ordered Mg$_{0.5}$Cd$_{0.5}$TiO$_{3}$ (R3, rhombohedral) by DFT-HSE06 => computed band gap 4.90 eV
ferrous orthosilicate (R3m, rhombohedral) by DFT-r2SCAN => computed band gap 0.62 eV